| compound | symmetry | method | remark | result |
|---|---|---|---|---|
| Bi₂S₂Se | #166 | DFT (LDA) | - | hole mass (harmonic mean over directions) 0.732 m_e |
| Cd₂SnGeBr₈ | #2 | DFT (LDA) | doubtful | hole mass (harmonic mean over directions) 1.153 m_e |
| TiPdPb | #216 | DFT (LDA) | - | hole mass (harmonic mean over directions) 0.837 m_e; shear modulus (Hill average) 43.93 GPa; Young's modulus (Hill average) 118.6 GPa; elastic constant C11 179.5 GPa; elastic constant C12 108.3 GPa |
| Ba₂MnH₇ | #8 | hybrid DFT (HSE06) | doubtful | hole mass (harmonic mean over directions) 7.418 m_e |
| K2Li2SeTe | P4mm | hybrid DFT (HSE06) | doubtful | hole mass (harmonic mean over directions) 0.730 m_e |
| Ag₂In₂SSe₃ | #5 | r²SCAN+rVV10 | - | hole mass (harmonic mean over directions) 0.225 m_e |
| CdHfN₂ | #122 | DFT (PBEsol) | doubtful | hole mass (harmonic mean over directions) 1.292 m_e |
| SrCdS₂O₈ | #148 | PBEsol+D3(BJ) | doubtful | hole mass (harmonic mean over directions) 2.947 m_e |
| Mg₃ZnSe₄ | #215 | DFT (PBEsol) | - | hole mass (harmonic mean over directions) 0.415 m_e; shear modulus (Hill average) 17.07 GPa; Young's modulus (Hill average) 46.12 GPa; highest zone-centre vibration of the computed cell 305.0 cm⁻¹; energy of mixing from ZnSe and MgSe in the F-43m structure 11.88 meV/atom; Poisson's ratio (Hill average) 0.351 |
| Rb2Cs2Zn4AsP3 | Cm | DFT (PBEsol) | - | hole mass (harmonic mean over directions) 0.162 m_e; shear modulus (Hill average) 25.71 GPa; Young's modulus (Hill average) 62.82 GPa; highest zone-centre vibration of the computed cell 333.9 cm⁻¹; energy of mixing from RbCsZn2P2 and RbCsZn2As2 in the P-3m1 structure 2.825 meV/atom; Poisson's ratio (Hill average) 0.222 |
| MgAg₂GeO₄ | #82 | DFT (PBEsol) | doubtful: the gap is so narrow that the bands may be inverted | hole mass (harmonic mean over directions) 2.544 m_e |
| Y₃CuS₆ | #2 | MGGAC | doubtful | hole mass (harmonic mean over directions) 0.593 m_e |